Calculated properties

According to HSE06 hybrid DFT, a substitutional Re impurity at the Hf site (ReHf) in monoclinic hafnium dioxide (spin magnetic moments of 1 and 2 μB in charge states +2 and +1, respectively) (remark: the host also self-traps holes; from an extrapolated curve; such barriers missed their lab check, and real ones can be far lower) has a classical capture barrier from the configuration-coordinate curves (hole capture at charge +1) of 0.25 eV.